DFT results

- TiCu3S4 (P-43m): r²SCAN density of states within about 0.4 eV of the Fermi energy 0.715 states/eV per atom
- Ni₆TaZn (P4/mmm, No. 123), neutral Ta vacancy defect (VTa), periodic cell with 32 atoms: r²SCAN density of states within about 0.4 eV of the Fermi energy 0.677 states/eV per atom, spin polarization ratio near the Fermi energy -57.54 %, net magnetic moment of the simulation cell (spin only) 6.369 Bohr magnetons, largest local magnetic moment (spin contribution) 0.483 Bohr magnetons
- YScAuAg (P4mm): r2SCAN+SOC cell volume per atom 21.4 Å3/atom
- As₅PY₆ (C2/m, No. 12), neutral As vacancy defect (VAs) (site 1 of 3), periodic cell with 36 atoms: r²SCAN density of states within about 0.4 eV of the Fermi energy 0.180 states/eV per atom
- Mo₃Nb₂W₄ (P-3m1, No. 164): PET-OMAD-S (machine-learned potential) cell volume per atom 15.9 Å3/atom
- HfS₂SnTe₂ (Cm, No. 8): r²SCAN unit cell dimension a 14.02 angstrom, unit-cell edge length b 7.454 angstrom, lattice constant c 7.960 angstrom
- W2Mo3Se10, sheet: HSE calculated maximum gap around the Fermi energy 1.986 eV, calculated HOMO-LUMO gap 1.986 eV
- FeNi₂Rh (P4/mmm, No. 123): r²SCAN elastic tensor component C13 165.4 GPa, elastic tensor component C33 314.5 GPa, elastic tensor component C44 142.1 GPa, largest local magnetic moment (spin contribution) 3.279 Bohr magnetons, ν (Hill average) 0.294
- CuSiY (P4/nmm, No. 129), neutral Y vacancy defect (VY), periodic cell with 24 atoms: r²SCAN density of states within about 0.4 eV of the Fermi energy 0.378 states/eV per atom
- Co2Ga3 (P-3m1): GGA-PBEsol elastic tensor component C33 331.4 GPa, elastic tensor component C44 66.27 GPa, ν (Hill average) 0.293
- BaY2NiO5 (Immm): GGA-PBEsol (remark: not the ground state) density of states within about 0.2 eV of the Fermi energy 0.300 states/eV per atom, spin polarization ratio near the Fermi energy -60.30 %, largest local magnetic moment (spin contribution) 0.977 Bohr magnetons
- L12 TiPt3 (Pm-3m), W substituting for Ti, 1 in 8: HSE (remark: doubtful) density of states within about 0.4 eV of the Fermi energy 0.561 states/eV per atom